Calculations on a (11-20)-oriented Co1 Mo1 Ni1 surface [No. 156] (6.5 Å film) with MACE-MPA-0 (machine-learned potential) yield an E_surf of 2.33 J/m2.